First-principles data

* Si(100)-(2×1) with one OH and one H coadsorbed on each dimer in a non-alternating arrangement along the row, F atom (bonded to Si of the surface) of reacted NF3 (split into N (on Si) and 3 × F (on Si)), adsorbed at a surface density of 0.85 × 10¹⁴ per cm²: r²SCAN ΔSCF on r²SCAN+rVV10 geometries (remark: not checked against measurements; other products may be lower) F 1s BE shift (reference: F attached to N in NF3 vapor) -4.97 eV, F 1s initial-state shift vs. N-bound F in NF3(g) -3.30 eV, final-state component ΔE_final of the F 1s shift from F bonded to N in NF3 gas -1.67 eV
* (P, N)-codoped TiO2 in the α-PbO2 structure (2 P_Ti + 2 N_O in 8 f.u.), stress-free, lowest-energy arrangement identified: HSE06 on r²SCAN+rVV10 geometries (remark: the same calculation in r2SCAN+rVV10 missed its lab check; the rutile cell is partly reconstructed; the α-PbO2-type cell is probably only metastable; these methods wrongly put other TiO2 phases below rutile; the α-PbO2-type cell's phonons weren't tested) E − E_rutile 14.9 meV per formula unit
* amorphous Ga-Zn oxide (Ga:Zn = 2:1), O atom (bonded to 2 Ga and 1 Zn; to 1 Ga and 2 Zn without the defect; 2.89 Å from the defect) at interstitial H (charge -1; as a hydroxyl; nearest metals Zn at 2.6 Å, Zn at 2.6 Å, Zn at 2.6 Å, Zn at 2.7 Å and Zn at 2.7 Å): r2SCAN (remark: such values missed their lab check; a learned potential made the glass; metals trap two of the electrons, and in HSE06 such forms are almost never as stable as charge +1; includes a lasting rearrangement of the glass) C_Q(¹⁷O) 4.98 MHz, EFG asymmetry parameter η 0.12
* O vacancy in the vicinity of the a-Al2O3/a-ZrO2 interface, site in the amorphous Al2O3 film, 5.2 Å off interface 2, CN = 3 (Al), electron chemical potential at the a-ZrO2 VBM, with respect to O2 molecules: HSE06 (remark: one site in one model; not checked against measurements) E_form(q = +1) 2.57 eV, E_form(q = 0) 6.08 eV
* Ga2O3 in the amorphous phase, O atom (bonded to 3 Ga; 3.64 Å from the defect) at interstitial H (charge +1; as a hydroxyl; nearest metals Ga at 2.2 Å, Ga at 2.3 Å, Ga at 2.6 Å, Ga at 2.9 Å and Ga at 2.9 Å): HSE06 on r²SCAN geometries (remark: such values missed their lab check; a learned potential made the glass; includes a lasting rearrangement of the glass) C_Q(¹⁷O) 5.42 MHz
* Al(CH3)2Cp adsorbed on Al-terminated RuAl(100): detailed balance with unit sticking on r²SCAN+rVV10//rev-vdW-DF2 (remark: the same calculation in rev-vdW-DF2 missed its lab check on binding energies) log₁₀ of the desorption rate coefficient in s⁻¹ at 200 °C 2.8, log₁₀ of the desorption rate coefficient in s⁻¹ at 300 °C 5.7, log₁₀ of the desorption rate coefficient in s⁻¹ at 400 °C 7.8
* gas-phase IF2 fragmenting into IF and atomic fluorine: r²SCAN-D4//ωB97X-D3(BJ) (remark: not checked against measurements) bond dissociation energy at 0 K 2.39 eV
* Y-Ga compound YGa6 in P4/nbm, DFT-r2SCAN optimised crystal structure: PBEsol + Boltzmann transport with a constant mean free path (remark: not checked against measurements) orbital MR (B ⊥ I, Bλ = 100 T nm, three-axis average) 4.0 %, orbital MR (B ⊥ I, Bλ = 1000 T nm, three-axis average) 110 %, orbital LMR at B × MFP = 100 T nm (mean of three axes) 0.60 %, orbital LMR at B × MFP = 1000 T nm (mean of three axes) 7.4 %
* gas-phase reaction AsH2(hmds) → AsH + SiMe3(NHSiMe3), hmds: bis(trimethylsilyl)amido: PBE0-D3(BJ) (remark: not checked against measurements) reaction enthalpy at 298 K 121.2 kJ/mol, entropy change of the reaction at 298 K and 1 bar 167 J/(mol K)
* a-InZnO (In:Zn = 1:2), O atom (neighbours In at 2.04 Å (which has 4 O), Zn at 2.05 Å (5 O), Zn at 2.06 Å (4 O), In at 2.20 Å (4 O); 2.32 Å from the defect) at an O vacancy holding one H (charge +1; as H on metal; the missing O was bonded to 4 In; nearest metals In at 1.9 Å, In at 2.2 Å, In at 2.5 Å, Zn at 2.9 Å and In at 2.9 Å): LAK on r²SCAN geometries (remark: such values missed their lab check; a learned potential made the glass) C_Q(¹⁷O) 3.97 MHz, EFG asymmetry parameter η 0.23
* gas-phase oxidative-addition pathway from Co(CO)2(NO) + HI to CoHI(CO)2(NO): ωB97X-D3(BJ) (remark: spin-contaminated; the path may end in a higher isomer of the product) Hirshfeld partial charge on Co in the reaction product -0.01 e
* anatase TiO2 with 1 Mg for Ti and 2 Ta for Ti in 16 formula units, lowest arrangement found, stress-free: HSE06 on r²SCAN+rVV10 geometries (remark: the same calculation in r2SCAN+rVV10 missed its lab check; the rutile cell can't hold a distortion that may lower it; these methods wrongly put other TiO2 phases below rutile) E − E_rutile -79.8 meV per formula unit
* clean (111) surface of copper, reaction SiMe2(tBu)(NMe2) → C8H20NSi* + H* (by C-H scission; SiMe2(tBu)(NMe2) = (tert-butyl)(dimethylamino)dimethylsilane), lateral cell area: 0.88 nm²: rev-vdW-DF2//r²SCAN+rVV10 (remark: r2SCAN+rVV10 missed its lab check on barriers) activation barrier from the adsorbed state 0.92 eV, E_TS relative to the separated reactants 0.24 eV
* NH3 on the (101) surface of α-cristobalite SiO2 carrying 4.9 Si–CH3 groups per nm², molecularly adsorbed at 0.61 per nm²: r²SCAN+rVV10 (remark: not checked against measurements) electronic adsorption energy ΔE_ads, exothermic negative -0.27 eV
* single F adatom on the W(110) surface: r²SCAN+rVV10 (remark: this method missed its lab check on barriers) ΔE_hop, easy direction 0.028 eV, adatom migration barrier for hopping in the second most favorable direction 0.179 eV
* InGaZnO4 in the amorphous phase, Zn atom (bonded to 5 O; to 4 O without the defect; 3.47 Å from the defect) at interstitial H (charge -1; as H on metal; nearest metals Ga at 1.7 Å, Zn at 1.8 Å, Ga at 2.9 Å, Zn at 2.9 Å and Ga at 3.2 Å): r2SCAN (remark: such values missed their lab check; a learned potential made the glass; usually not the lowest form at this charge) C_Q (e²qQ/h) of ⁶⁷Zn 26.4 MHz, EFG asymmetry parameter η 0.79
* SiO2 on the polar faces of 4H-SiC (model 3), O atom (bonded to 2 Si at 1.61 to 1.63 Å with an angle of 142°; 5.7 Å into the amorphous SiO2 from the interface at the Si face (0001) of 4H-SiC) in a stack: HSE06 ΔSCF (remark: atoms' shifts narrowly missed their lab check; one small model of the interface) oxygen 1s binding energy minus its average over the interior of the amorphous SiO2 layer 0.01 eV
* fluorinated hexagonal wurtzite (P6_3mc) ZnO(10-10) with 11.9 F/nm², ligand transfer F* + NbCl5 → Cl* + NbFCl4, which hands Cl to a top Zn atom (originally bonded to 4 F and 1 O), lateral cell area of 1.34 nm²: r²SCAN+rVV10 (remark: the surface is metastable, as it has a lower form) ZPVE correction to the saddle-point energy relative to isolated reactants 0.02 eV, change in zero-point energy from the separated reactants to the separated products 0.00 eV
* dissociative ionization of gaseous Zr(SiH3)Cl3 into Zr(SiH3)Cl2 + Cl⁺ + 2 e⁻ by electron impact: PBE0-D3(BJ)//ωB97X-D3(BJ) (remark: not checked against measurements) thermodynamic threshold energy at 0 K 18.07 eV
* single gas-phase pair of neutral Li and Hf atoms, lowest electronic state found, unrestricted calculation: scalar-relativistic r²SCAN difference between the numbers of majority- and minority-spin electrons at 0.4 Å 3, difference between the numbers of majority- and minority-spin electrons at 0.45 Å 3, difference between the numbers of majority- and minority-spin electrons at 0.5 Å 1, difference between the numbers of majority- and minority-spin electrons at 0.6 Å 1, difference between the numbers of majority- and minority-spin electrons at 0.7 Å 1, difference between the numbers of majority- and minority-spin electrons at 0.8 Å 1
* bare (0001) face of alpha-phase Al2O3, etch step *OH + *OH → *O + H2O(g) (H2O forming from OH and a neighbouring OH; once the site has reacted with 2 HCl), lateral cell area of 1.37 nm²: transition-state theory on r²SCAN+rVV10 (remark: not checked against measurements; the initial surface may have a lower form; the products lie above the transition state) log10 of the rate constant for crossing the barrier (in s⁻¹) at 25 °C -12.0, log10 of the rate constant for crossing the barrier (in s⁻¹) at 250 °C -1.0, log10 of the rate constant for crossing the barrier (in s⁻¹) at 600 °C 4.9
* the gas-phase reaction AlMe2Cl + H2O → AlMe2(OH) + HCl: transition-state theory on r²SCAN-D4//ωB97M-V (remark: not checked against measurements; the saddle lies below the separated products; the reactants first form a complex; the barrier from the reactants' complex may be much higher) log10 of the rate per molecule in s⁻¹ at a co-reactant partial pressure of 100 Pa and 200 °C 3.4, log10 of the rate per molecule in s⁻¹ at a co-reactant partial pressure of 100 Pa and 300 °C 3.3, log10 of the rate per molecule in s⁻¹ at a co-reactant partial pressure of 100 Pa and 400 °C 3.3
* the aqueous conversion of [Hg(H2O)6]²⁺ (octahedral, singlet) to [Hg(H2O)5]²⁺ (trigonal bipyramidal, singlet), balanced by liquid water: ωB97M-V/SMD//B3LYP-D4 with no outer waters (remark: not checked against measurements) standard Gibbs free energy change at 25 °C 6.7 kJ/mol
* bare NiAl(110), C atom (in CH3; bonded to 3 H, and to Al and 2 Ni of the surface) of reacted GaMe3 (split into C2H6Ga (on Ni) and CH3 (on Al and Ni)), coverage 1.08 per nm²: PBEsol ΔSCF on r²SCAN+rVV10 geometries (remark: not checked against measurements; other products may be lower) C 1s XPS chemical shift vs. gas-phase Ga(CH3)3 (C bonded to 3 H and Ga) after adding the surface's pre-adsorption work function -0.68 eV
* MoCl4 on O/Mo(110) at an O precoverage of 6.2 atoms/nm², simulation cell of 1.12 nm² in the surface plane: rev-vdW-DF2 (remark: the layer rearranges into a higher form than its reference, and a lower one may exist; it may split as it lands) adsorbate net charge from Bader charge analysis -1.34 e, work function shift upon adsorption 0.00 eV, upper end of the adsorbate's harmonic vibrational spectrum 303 cm⁻¹
* bare m-ZrO2(-111) surface, Cl atom (in Cl3Hf; bonded to Hf) of the adsorbed product of the step HfCl4 → HfCl3* + Cl*, adsorbed at a surface density of 0.75 × 10¹⁴ per cm²: r²SCAN+rVV10 (remark: the product may have lower forms) internuclear distance of the chlorine-hafnium bond 2.32 Å, perpendicular height above the outermost heavy atom of the adsorbate-free substrate 3.1 Å
* transition structure of the gas-phase HfCl4 + B(OH)(OSiH3)2 → Hf(OB(OSiH3)2)Cl3 + HCl reaction, singlet path; second reactant: a molecular model of boron's hydroxyl; surface modeled: silica: ωB97X-D3(BJ) (remark: another of the model's groups binds in the highest saddle, which may lie too low) length of the forming H–Cl bond 1.43 Å, Mayer bond order of the forming H-Cl bond 0.68
* gas-phase silylation Si(CH3)3(N(CH3)2) + Si2H6 → CH3N(CH3)Si(CH3)2SiH3 + SiH3CH3: ωB97X-D3(BJ) Si-Si distance (new bond in the first product) 2.35 Å, Si-Si Mayer bond order (new bond in the first product) 0.92, Hirshfeld partial charge on Si at the reaction center of the first product 0.32 e, length of the new silicon–carbon bond in the second reaction product 1.87 Å, Mayer's bond order for the new silicon-carbon bond in the second-listed product 1.10, Hirshfeld partial charge q(Si) in the second product 0.31 e
* amorphous In-Ga-Zn-O (In:Ga:Zn = 1:1:4), O atom (bonded to 2 In and 2 Zn; 3.74 Å from the defect) at interstitial H (charge +1; as a hydroxyl; nearest metals Ga at 2.5 Å, Zn at 2.5 Å, Zn at 2.6 Å, Zn at 2.7 Å and In at 2.8 Å): r2SCAN (remark: such values missed their lab check; a learned potential made the glass) C_Q(¹⁷O) 2.71 MHz, EFG asymmetry parameter η 0.86
* OH-containing amorphous SiO2 (OH/Si molar ratio 1/6, cell composition Si36O75H6), one Kr atom, at the bottleneck of one simulation cell, within a ring of 7 Si and 7 O, centered 2.16 Å from the nearest atom of the unperturbed glass, shortest contact Kr···O 2.75 Å: r²SCAN+rVV10 (remark: the glass is a bond-switching model) hop length d over the migration barrier 4.5 Å, Δr_max of the glass atoms (initial to final state of the jump) 0.6 Å, activation energy for that single hop out of the shallower well (coarser computational settings) 0.36 eV, hopping barrier for that one jump from its deeper minimum, using coarser settings 1.56 eV
* gaseous FeCp(OH)⁺, quartet, cation of: (cyclopentadienyl)(hydroxo)iron: ωB97X-D3(BJ) (remark: a ground state's spin is unsure) Fe partial atomic charge (Hirshfeld) 0.54 e, Hirshfeld fragment charge of Cp 0.57 e, Hirshfeld charge on the OH ligand -0.11 e, unpaired spin population on iron from Hirshfeld analysis 3.14, Cp spin population (Hirshfeld) -0.34, Hirshfeld spin population of the OH ligand 0.20
* a Si dangling bond (backed by two Si and one O) near the interface of SiO2 on Si0.75Ge0.25(001) strained to Si, 0.7 Å into the Si0.75Ge0.25 from interface 2, total charge 0, reaction: Si-H + H′2 → Si-H′ + HH′: RPBE (remark: one path at one site in one model; the same calculation in HSE06 missed its lab check) forward activation energy 1.34 eV